formula; system; method; shortest molybdenum-molybdenum bond from adsorbate to surface [angstrom]; closest C(ads)–Mo(surf) contact [angstrom]; closest O(ads)–Mo(surf) contact [angstrom]; closest H(ads)–Mo(surf) contact [angstrom]; max. Mo-C bond length (adsorbate) [angstrom]; C-C bond length of the adsorbed species [angstrom]
MoHCp(CO)3 adsorbed on Mo(110) precovered with 9.1 CO per nm²; 1.75 nm² cell; rev-vdW-DF2; 2.88; 2.12; 2.13; 1.87; 2.34; 1.43